Task: estimate the DFT-r2SCAN result for NbFe2B4 in Immm.
Answer: net moment 0.0 μB per atom

Task: estimate the HSEsol result for CsPaSe3 in P6_3/mmc.
Answer: net moment 0.0 μB per atom